We ran RPBE//rev-vdW-DF2 on CH2CH2OH coadsorbed with acac on Ir(111) (acac preadsorbed at 3.1 nm⁻²) (1.61 nm² cell, acac: acetylacetonate) (remark: the same calculation in rev-vdW-DF2 missed its lab check on clean surfaces; the layer rearranges into a lower form than its reference; the layer has a lower arrangement that the search missed; the search may have missed a lower arrangement of the layer) and found that its energy of formation from CH4(g), H2O(g) and H2(g) is 3.89 eV. When Cl_i in a-In-Ga-Zn-O (In:Ga:Zn = 1:1:2) (at a site where it rests at charge -1 as a chloride ion, with Cl bonded to Zn at 2.42 Å, Ga at 2.54 Å, Zn at 2.61 Å, Fermi level at the conduction band minimum, against ½Cl2) is calculated with r2SCAN (remark: a learned potential made the glass; not checked against measurements; one site in one model; includes a lasting rearrangement of the glass), the E_f (q = -1) is -0.65 eV. When CH3O on Rh(211) with 9.4 preadsorbed CO per nm² (surface cell area 1.07 nm²) is calculated with optB88-vdW//rev-vdW-DF2 (remark: the same calculation in rev-vdW-DF2 missed its lab check on clean surfaces), the energy of formation from CH4(g), H2O(g) and H2(g) is 0.95 eV and the adsorption energy difference from the bare surface (positive if weaker) is 0.64 eV. We ran RPBE//rev-vdW-DF2 on atomic H adsorbed on Al-terminated θ-CuAl2(001) precovered with 1.1 iPr-amd per nm² (1.83 nm² cell, iPr-amd: N,N'-diisopropylacetamidinate) (remark: the same calculation in rev-vdW-DF2 missed its lab check on clean surfaces) and found that its formation energy with H2(g) as the reference state is -0.07 eV. When CH2OH_ad on the ruthenium (0001) facet already bearing Cp ligands at a surface density of 1.9 nm⁻² (surface cell area 1.59 nm²) is calculated with rev-vdW-DF2 (remark: this method missed its lab check on clean surfaces), the energy of formation from CH4(g), H2O(g) and H2(g) is 0.95 eV. When interstitial H near the interface of nitrided SiO2 on 4H-SiC(11-20) (2.1 Å into the amorphous SiO2 from interface 1, bonded to 1 N at charge +1, bonded to 1 Si at charge -1, Fermi level at the VBM of 4H-SiC, against H2 molecules) is calculated with HISS (remark: one site in one model; its depth differs with its charge; not checked against measurements), the E_f (q = +1) is -1.87 eV. We ran rev-vdW-DF2 on the Ru(PF3)3 adsorbate on the Al/Ru-terminated RuAl(110) facet (remark: this method missed its lab check) and found that its formation energy relative to Ru(s), HF(g), PH3(g) and H2(g) is -7.43 eV. We ran HISS on O interstitial near the Si(110) interface with SiO2 (1.2 Å within the Si at interface 2, 2 Si bonding partners in the 0 state and 2 Si in the -2 state, EF = VBM(Si), O2 molecule as reference) (remark: one site in one model; its rebonding leaves an atom further out short of a bond; a charge may be bound only by the small cell; not checked against measurements) and found that its E_f (q = -1) is 0.48 eV. We ran r2SCAN+rVV10//rev-vdW-DF2 on adsorbed SiH on Si-terminated Mo3Si(110) carrying 4.4 pre-adsorbed Cl per nm² (surface cell area 1.35 nm²) (remark: the same calculation in rev-vdW-DF2 missed its lab check on clean surfaces) and found that its energy of formation from SiH4(g) and H2(g) is -0.92 eV. We ran optB88-vdW//rev-vdW-DF2 on Hf(cyclo[CCHCHCHCH])(CH3)2Cp adsorbed on Si-terminated HfSi(210) (axes b < c < a) (remark: the same calculation in rev-vdW-DF2 missed its lab check; an adsorbate's ring lies on the surface, and has nearly left its metal) and found that its formation energy relative to Hf(s), CH4(g) and H2(g) is 9.30 eV. When extra N atom at an interstitial site near the amorphous HfO2/amorphous InGaZn4O7 interface (0.6 Å into the amorphous HfO2 from interface 2, bonded to 3 O at charge +5, bonded to 1 Hf + 1 In + 1 O + 1 Zn at charge -1, Fermi level at the VBM of amorphous InGaZn4O7, against N2 molecules) is calculated with HSE06 (remark: one site in one model; includes a wider rearrangement of the stack; not checked against measurements), the E_f (q = +1) is 1.36 eV and the E_f (q = 0) is 3.77 eV. When a CH3CH(CH2)NCHCH surface species on NiSi(010) with Ni and Si in the outermost layer (axis lengths b < a < c) is calculated with RPBE//rev-vdW-DF2 (remark: the same calculation in rev-vdW-DF2 missed its lab check), the energy of formation from CH4(g), NH3(g) and H2(g) is 5.21 eV. When near-interface V_O, amorphous SiO2 on 1L MoS2 (3.2 Å from interface 2 on the amorphous SiO2 side, site bound to 2 Si, Fermi energy at the valence band edge of the MoS2 monolayer, chemical potential from molecular O2) is calculated with HISS (remark: one site in one model; not checked against measurements), the E_f (q = +1) is 7.00 eV and the E_f (q = 0) is 6.04 eV. We ran RPBE//rev-vdW-DF2 on AlH(Me-amd) adsorbed on Al-terminated NiAl(100) (Me-amd: N,N'-dimethylacetamidinate) (remark: the same calculation in rev-vdW-DF2 missed its lab check) and found that its formation energy relative to Al(s), CH4(g), NH3(g) and H2(g) is 3.42 eV. We ran HISS on a-Al2O3/a-Si3N4 interface with a nearby nitrogen vacancy (1.8 Å into a-Si3N4 from interface 2, 3 Si neighbors, EF = E_VBM(a-Si3N4), N2 molecule reference) (remark: one site in one model; not checked against measurements) and found that its E_f (q = +3) is -1.89 eV, its E_f (q = +2) is -0.05 eV, its E_f (q = +1) is 0.94 eV, its E_f (q = 0) is 4.26 eV and its E_f (q = -1) is 7.73 eV. When HCOO adsorbed on Mo(110) precovered with 7.1 CO per nm² (1.12 nm² cell) is calculated with RPBE//rev-vdW-DF2 (remark: the same calculation in rev-vdW-DF2 missed its lab check on clean surfaces), the energy of formation from H2O(g), CH4(g) and H2(g) is 1.45 eV and the adsorption energy difference from the bare surface (positive if weaker) is 0.47 eV. When Rh(CO) adsorbed on Si-terminated MnP-type RhSi(011) (axes b < a < c) precovered with 15.2 Si per nm² (surface cell area 1.58 nm²) is calculated with r2SCAN+rVV10//rev-vdW-DF2 (remark: the same calculation in rev-vdW-DF2 missed its lab check on clean surfaces), the formation energy relative to Rh(s), CH4(g), H2O(g) and H2(g) is 0.39 eV and the adsorption energy difference from the bare surface (positive if weaker) is -1.15 eV. When a neutral Nb vacancy in NbSi2 [P6222] is calculated with PBEsol on r2SCAN geometries (remark: not checked against measurements), the formation energy relative to bulk Nb is 3.84 eV. We ran r2SCAN on near-interface V_Ge in a SiO2/Si0.75Ge0.25(110) stack (Si0.75Ge0.25 strained to the Si lattice) (2.9 Å within the Si0.75Ge0.25 at interface 1, 1×Ge + 3×Si bonds at the site, EF = VBM(Si0.75Ge0.25), referenced to Ge) (remark: one site in one model; the defect moves or rebonds away from this site; not converged with the cell's size; not checked against measurements) and found that its E_f (q = +2) is 3.97 eV and its E_f (q = -3) is 5.21 eV. When an O vacancy near the interface of amorphous HfO2 on amorphous In2O3 (0.6 Å into the amorphous In2O3 from interface 1, at a site bonded to 1 Hf + 2 In, Fermi level at the VBM of amorphous In2O3, against O2 molecules) is calculated with HSE06 (remark: one site in one model; not checked against measurements), the E_f (q = +1) is 1.02 eV and the E_f (q = 0) is 2.92 eV. When the CH2NH2 adsorbate on the Si/Ti-terminated Ti5Si3(0001) facet is calculated with r2SCAN+rVV10//rev-vdW-DF2 (remark: the same calculation in rev-vdW-DF2 missed its lab check; run without spin, with rev-vdW-DF2's change with spin added; the program warned about an electronic state), the energy of formation from CH4(g), NH3(g) and H2(g) is -0.82 eV. When PCH3 adsorbed on Al/Cu-terminated η2-CuAl(001) (axes b < c < a) is calculated with r2SCAN+rVV10//rev-vdW-DF2 (remark: the same calculation in rev-vdW-DF2 missed its lab check), the energy of formation from CH4(g), PH3(g) and H2(g) is -0.68 eV.